First-principles data

Calculations on Mg2Cu6P5 (I4/mmm) with r²SCAN yield a L* value of 70, an a* coordinate in CIELAB color space of 0.00, a b* value of -6 and a CIE 1976 a,b chroma of 6.

With r²SCAN, we obtain for Pd3BiSb2 (Cmcm) a L* value of 87, an a* coordinate in CIELAB color space of 0.00, a b* value of 9 and a CIE 1976 a,b chroma of 9.

With r²SCAN, we obtain for Ga8La3Rh3 (Immm, orthorhombic) a L* value of 80, an a* coordinate in CIELAB color space of 0.00, a b* value of 4 and a CIE 1976 a,b chroma of 4.

Calculations on PdPt2Al2 (P4/mbm) with r²SCAN yield a L* value of 76, an a* coordinate in CIELAB color space of 7, a b* value of 4 and a CIE 1976 a,b chroma of 8.